Computed values

1. otherwise hydrogen-terminated Si(110) surface, reaction Si4H10(g) → Si2H5* + Si2H5* (dissociative adsorption) at two bonded surface atoms (bare Si and bare Si), periodic surface cell, 1.25 nm²: transition-state theory on rev-vdW-DF2//r2SCAN+rVV10 (remark: r2SCAN+rVV10 missed its lab check on barriers; a lower path may exist; crowded by its periodic images) log10 of the rate constant of crossing the barrier in s⁻¹ (from the adsorbed state, 400 °C) 9.0, log10 of the rate constant of crossing the barrier in s⁻¹ (from the adsorbed state, 600 °C) 9.9, log10 of the rate constant of crossing the barrier in s⁻¹ (from the adsorbed state, 800 °C) 10.4, log10 of the rate constant of crossing the barrier in s⁻¹ (from the adsorbed state, 1000 °C) 10.8